DFT results

DFT-r2SCAN gives the (111) facet of chalcopyrite zinc tin phosphide (remark: may be polar) a surface energy per unit area of 1.0 J m⁻².
DFT (LDA) gives Y5N4 in P-3m1 an average volume per atom of 16 A^3/atom.
DFT-HSE06 gives tetragonal Ba₂S₃ in I4₁md a computed Eg^dir of 2.58 eV.
DFT-r2SCAN gives orthorhombic La₅N₉Si₃ in Cmce a total magnetic moment per atom of 0.0 μB/atom.
DFT-r2SCAN predicts that the (112) facet of tetragonal Co₄SiTc₃ in I4/mmm has a work function of 4.5 eV.
r²SCAN+rVV10 predicts that monoclinic InS₄Sn₂ in C2/m has an ωp,a of 1.94 eV, a b-axis plasma energy ħω_p of 3.20 eV, an ωp,c of 1.74 eV and an ωp (maximum over directions) of 3.20 eV.
r²SCAN+rVV10 predicts that hexagonal CsNd₃Se₄ in P6₃/mmc has a shear modulus G of 25 GPa and an elastic modulus (E) of 64 GPa.
r²SCAN+D4 gives rhombohedral Cl₂GeY₂ in R3̄m a ρ of 4.00 g/cm^3 and a decomposition energy (negative if stable) of -44 meV/atom.
r²SCAN+rVV10 gives the (20-23) surface of NaZn4Sb3 in P63/mmc (remark: perhaps lowered by a distortion) a surface energy per unit area of 0.5 J m⁻².
PBEsol, quasi-harmonic to first order predicts that ZrFe4Al in F-43m has an orientationally averaged linear TEC α at T = 300 K (GGA-PBEsol) of 7.53 ppm/K, a PBEsol mean coefficient of linear thermal expansion (CLTE) between 300 and 1000 K of 8.0 ppm/K, an average Grüneisen parameter at 300 K (PBEsol) of 1.38 and an αV BT (300 K, PBEsol) of 4.12 MPa/K.
r²SCAN+U gives the (100) surface of Mg2NiTa2O8 in C2/c an E_vac − E_VBM of 5.8 eV.
a fit to the RPA's screening (on r²SCAN's bands) gives ZnAlSbTe in R3m an inverse range of the dielectric screening of 1.15 Å⁻¹.